Computed values

[DFT (PBE)] NbBGe2 (#160), at 5 GPa: calculated energy gap = 0.00 eV
[EAM (force field)] Cu5Mg3 (#21), under uniaxial strain of -1% in the [001] direction: volume per atom = 16.0 Å^3/atom